compound	symmetry	system	theory	remark	result
MnFeRh4Al2	P4/mmm	-	PBEsol+DMFT	-	largest long-lived d-shell local moment in the paramagnetic state 3.931 μ_B; maximum equal-time d-shell moment 4.042 μ_B
Ga2Fe6N	P4/mmm	vanadium on the Fe site (12-fold site), on 1 of 24 sublattice sites	PBEsol+DMFT	-	largest long-lived d-shell local moment in the paramagnetic state 1.981 μ_B; maximum equal-time d-shell moment 2.429 μ_B
(10-11) In2Ti3 surface	R-3m	thickness t = 11.7 Å	PBEsol+DMFT	-	largest long-lived d-shell local moment in the paramagnetic state 0.520 μ_B; maximum equal-time d-shell moment 1.744 μ_B; quasiparticle mass enhancement 1.399
Ni2Co2Ru3	R-3m	-	PBEsol+DMFT	-	largest long-lived d-shell local moment in the paramagnetic state 0.532 μ_B; maximum equal-time d-shell moment 1.613 μ_B; quasiparticle mass enhancement 1.699
AuPd6Fe2	Fmmm	-	PBEsol+DMFT	-	largest long-lived d-shell local moment in the paramagnetic state 2.982 μ_B; maximum equal-time d-shell moment 3.088 μ_B
MnLi2TeO6	R3	-	PBEsol+DMFT	-	largest long-lived d-shell local moment in the paramagnetic state 2.955 μ_B; maximum equal-time d-shell moment 3.154 μ_B
Ca2MnSbO6	P21/m	Pt substituting for Mn, 1 in 4	PBEsol+DMFT	not the ground state	largest long-lived d-shell local moment in the paramagnetic state 4.668 μ_B; maximum equal-time d-shell moment 4.704 μ_B
InTi3	Fm-3m	-	PBEsol+DMFT	-	largest long-lived d-shell local moment in the paramagnetic state 1.044 μ_B; maximum equal-time d-shell moment 1.878 μ_B
GaFe4Sc	F-43m	Co on the Fe site (Co_Fe), on 1 of 16 sublattice sites	PBEsol+DMFT	-	largest long-lived d-shell local moment in the paramagnetic state 1.504 μ_B; maximum equal-time d-shell moment 2.219 μ_B
NiSc2As	-	(010) slab, ~9 Å thick, indexed on the ordered crystal's axes, outermost Ni replaced by Pt	PBEsol+DMFT	-	largest long-lived d-shell local moment in the paramagnetic state 0.056 μ_B; maximum equal-time d-shell moment 1.018 μ_B; quasiparticle mass enhancement 1.027
(110) RuB2 surface	Pmmn	thickness t = 4.9 Å	PBEsol+DMFT	-	largest long-lived d-shell local moment in the paramagnetic state 0.038 μ_B; maximum equal-time d-shell moment 1.523 μ_B; quasiparticle mass enhancement 1.118
(111) WNb surface	Fd-3m	thickness t = 7.4 Å	PBEsol+DMFT	-	largest long-lived d-shell local moment in the paramagnetic state 0.219 μ_B; maximum equal-time d-shell moment 1.803 μ_B; quasiparticle mass enhancement 1.092
MnAl	Pm-3m	Co substituting for Al, 1 in 16	PBEsol+DMFT	-	largest long-lived d-shell local moment in the paramagnetic state 2.676 μ_B; maximum equal-time d-shell moment 3.045 μ_B
(110) AgAuMn surface	I4mm	thickness t = 11.7 Å	PBEsol+DMFT	-	largest long-lived d-shell local moment in the paramagnetic state 3.966 μ_B; maximum equal-time d-shell moment 4.031 μ_B
Ni4Pt4Fe	I4/mmm	-	PBEsol+DMFT	-	largest long-lived d-shell local moment in the paramagnetic state 2.782 μ_B; maximum equal-time d-shell moment 2.957 μ_B
Ti2CF2 MXene	-	-	PBEsol+DMFT	-	largest long-lived d-shell local moment in the paramagnetic state 0.106 μ_B; maximum equal-time d-shell moment 1.473 μ_B
GaMo3B3	Imm2	-	PBEsol+DMFT	-	largest long-lived d-shell local moment in the paramagnetic state 0.094 μ_B; maximum equal-time d-shell moment 1.727 μ_B; quasiparticle mass enhancement 1.087
(0001) Ni3Mg surface	P63/mmc	thickness t = 8.2 Å	PBEsol+DMFT	-	largest long-lived d-shell local moment in the paramagnetic state 0.340 μ_B; maximum equal-time d-shell moment 0.976 μ_B; quasiparticle mass enhancement 2.345
Fe13Ge3	Pm-3m	-	PBEsol+DMFT	-	largest long-lived d-shell local moment in the paramagnetic state 2.419 μ_B; maximum equal-time d-shell moment 2.650 μ_B
Ir3FeRu	C2/m	-	PBEsol+DMFT	-	largest long-lived d-shell local moment in the paramagnetic state 1.324 μ_B; maximum equal-time d-shell moment 2.216 μ_B; quasiparticle mass enhancement 1.806
Ir2FeW	P4/mmm	neutral missing W atom (v_W), 32 atoms per supercell	PBEsol+DMFT	-	largest long-lived d-shell local moment in the paramagnetic state 1.011 μ_B; maximum equal-time d-shell moment 2.024 μ_B
Ni3Cu	P4/mmm	(110) surface, 3.5 Å film	PBEsol+DMFT	-	largest long-lived d-shell local moment in the paramagnetic state 0.583 μ_B; maximum equal-time d-shell moment 1.035 μ_B; quasiparticle mass enhancement 4.381
Ti6O2N	P42/mnm	-	PBEsol+DMFT	-	largest long-lived d-shell local moment in the paramagnetic state 0.115 μ_B; maximum equal-time d-shell moment 1.586 μ_B; quasiparticle mass enhancement 1.218
(010) Co2IrW surface	Cmcm	thickness t = 8.9 Å	PBEsol+DMFT	-	largest long-lived d-shell local moment in the paramagnetic state 0.370 μ_B; maximum equal-time d-shell moment 1.514 μ_B; quasiparticle mass enhancement 1.389
ilmenite TiNiO3	-	Y on the Ti site (Y_Ti), on 1 of 8 sublattice sites	PBEsol+DMFT	not the ground state	largest long-lived d-shell local moment in the paramagnetic state 1.844 μ_B; maximum equal-time d-shell moment 1.892 μ_B
GaVHfN	P-3m1	neutral missing N atom (Va_N) (next to 6 V), 32 atoms per supercell	PBEsol+DMFT	-	largest long-lived d-shell local moment in the paramagnetic state 0.277 μ_B; maximum equal-time d-shell moment 1.862 μ_B
Cu6MgO8	Fm-3m	neutral O self-interstitial (O_i), 30 atoms per supercell	PBEsol+DMFT	-	largest long-lived d-shell local moment in the paramagnetic state 0.396 μ_B; maximum equal-time d-shell moment 0.962 μ_B
SnCo2Mn	P4/mmm	neutral antisite Co on the Mn sublattice (Co_Mn), 32 atoms per supercell	PBEsol+DMFT	-	largest long-lived d-shell local moment in the paramagnetic state 3.626 μ_B; maximum equal-time d-shell moment 3.763 μ_B
2H-MoTe2	P63/mmc	Sc on the Mo site (Sc_Mo), on 1 of 8 sublattice sites	PBEsol+DMFT	-	largest long-lived d-shell local moment in the paramagnetic state 0.477 μ_B; maximum equal-time d-shell moment 1.844 μ_B
CuCo2Ru	P4/mmm	-	PBEsol+DMFT	-	largest long-lived d-shell local moment in the paramagnetic state 1.100 μ_B; maximum equal-time d-shell moment 1.732 μ_B
Heusler AlCo2Ta	-	Sb on the Co site (Sb_Co), on 1 of 16 sublattice sites	PBEsol+DMFT	-	largest long-lived d-shell local moment in the paramagnetic state 0.577 μ_B; maximum equal-time d-shell moment 1.475 μ_B
Heusler Co₂FeSi	-	Na-for-Co substitution, site fraction 1/16	PBEsol+DMFT	-	largest long-lived d-shell local moment in the paramagnetic state 2.531 μ_B; maximum equal-time d-shell moment 2.726 μ_B